According to r²SCAN+rVV10, MnCoNi2 (Pmmm) (-1.5% biaxial strain parallel to (001)) has a density of states within about 0.4 eV of the Fermi energy of 0.882 states/eV per atom and a maximum spin magnetic moment on a single atom of 3.434 Bohr magnetons.

According to LDA, MgMnCu4Zn2 (P4/mmm) (+3% biaxial strain parallel to (100)) has a density of states within about 0.4 eV of the Fermi energy of 0.375 states/eV per atom and a maximum spin magnetic moment on a single atom of 3.600 Bohr magnetons.

According to r²SCAN, Mo4Co2NiPt (Pmm2) has a density of states within about 0.4 eV of the Fermi energy of 0.766 states/eV per atom.

According to r²SCAN, PtSi (Pnma) (at the lattice parameters of PuSi) has a density of states within about 0.4 eV of the Fermi energy of 0.443 states/eV per atom.